First-principles data

Q: What does r2SCAN meta-GGA give for the recoil ejection of N from the surface of structurally rearranged amorphous Si3N4 surface bearing NH2 and NH groups (kick along the outward normal to the N atom, which has 3 N-Si bonds to the surface and lies 2.80 Å below the highest atom, 1.16 nm² cell at 0 K) (remark: a learned potential made the glass)?
A: The mean nitrogen-silicon bond length to the surface before the kick is 1.74 Å, the q(N) of the kicked atom (Bader partitioning, before recoil) is -2.30 e and the mean partial charge from Bader analysis on the silicon attached to it before momentum transfer is 3.06 e.